Simulation summary

compound  space group  case  theory  remark  result
α-Al2O3  R-3c  C on O's site next to interstitial Cu, in its lowest form at each charge  HSE  the supercell may bias an open shell's anisotropy; not checked against measurements  ε(0/-1) − E_VBM at ΔV/V = -1.5% (hydrostatic) 5.065 eV; ε(0/-1) − E_VBM at ΔV/V = +1.5% (hydrostatic) 4.947 eV; Fermi level above EV at which the stable charge state changes between 0 and -1, with -2% biaxial strain in the (001) plane 5.136 eV; Fermi level above EV at which the stable charge state changes between 0 and -1, with +2% biaxial strain in the (001) plane 4.631 eV; ε(0/-1) − E_VBM for the lowest-energy orientation under [100] uniaxial stress at -1% strain 5.041 eV; ε(0/-1) − E_VBM for the lowest-energy orientation under [100] uniaxial stress at +1% strain 4.942 eV
alpha-quartz SiO2  -  F_O–Mg_Si center, in its lowest form at each charge  HSE  the supercell may bias an open shell's anisotropy; its two charges lie on unlike sites or axes; not checked against measurements  ε(0/-1) − E_VBM at ΔV/V = -1.5% (hydrostatic) 1.932 eV; ε(0/-1) − E_VBM at ΔV/V = +1.5% (hydrostatic) 1.921 eV; Fermi level above EV at which the stable charge state changes between 0 and -1, with -2% biaxial strain in the (001) plane 2.013 eV; ε(0/-1) − E_VBM for the lowest-energy orientation under [100] uniaxial stress at -1% strain 1.927 eV; ε(0/-1) − E_VBM for the lowest-energy orientation under [100] uniaxial stress at +1% strain 1.898 eV
4H-SiC  P63mc  Cl on C's site next to Ga on Si's site, in its lowest form at each charge  HSE  its two charges lie on unlike sites or axes; not checked against measurements  ε(+2/+1) − E_VBM at ΔV/V = -1.5% (hydrostatic) 2.202 eV; ε(+2/+1) − E_VBM at ΔV/V = +1.5% (hydrostatic) 2.148 eV; Fermi level above EV at which the stable charge state changes between +2 and +1, with -2% biaxial strain in the (001) plane 2.240 eV; Fermi level above EV at which the stable charge state changes between +2 and +1, with +2% biaxial strain in the (001) plane 1.915 eV; ε(+2/+1) − E_VBM for the lowest-energy orientation under [100] uniaxial stress at -1% strain 2.130 eV; ε(+2/+1) − E_VBM for the lowest-energy orientation under [100] uniaxial stress at +1% strain 2.115 eV
GaAs  -  Rh_Ga defect, in its lowest form at each charge  HSE  the spin is unsure  ε(+1/0) − E_VBM at ΔV/V = -1.5% (hydrostatic) 0.356 eV; ε(+1/0) − E_VBM at ΔV/V = +1.5% (hydrostatic) 0.355 eV; Ev-referenced +1/0 charge-state transition energy at -2% biaxial strain in the (001) plane, most favourable orientation 0.323 eV; Ev-referenced +1/0 charge-state transition energy at +2% biaxial strain in the (001) plane, most favourable orientation 0.158 eV; ε(+1/0) − E_VBM for the lowest-energy orientation under [110] uniaxial stress at -1% strain 0.278 eV; ε(+1/0) − E_VBM for the lowest-energy orientation under [110] uniaxial stress at +1% strain 0.340 eV